Simulation summary

free-standing Hf0.5Zr0.5O2 slab (parent phase: polar orthorhombic Pca21, orientation: (011), cation layers: 8), polar c axis, alternating Hf and Zr planes, 1×2 supercell, 1 F⁻ adsorbed on the positive surface and 1 O replaced by F on the negative surface per 75 Å² cell / r2SCAN+rVV10 (remark: not checked against measurements) / mean bond length of F bound to 1 cation (at the polarization's negative face): 1.92 Å / mean Bader charge of F bound to 1 cation (at the polarization's negative face): -0.70 e / ⟨M–O⟩ bond length of 2-coordinated O at the negative polar (P⁻) termination: 2.01 Å / average Bader charge of 2-fold cation-coordinated oxygen at the negatively polarized surface: -1.28 e / ⟨M–O⟩ bond length of 3-coordinated O at the negative polar (P⁻) termination: 2.11 Å / average Bader charge of 3-fold cation-coordinated oxygen at the negatively polarized surface: -1.31 e